When Ga8BiAs7 in F-43m, cubic is calculated with r2SCAN (remark: the crystal is unstable), the exothermicity of the reaction with Mg(s) is 0.77 eV per Mg atom.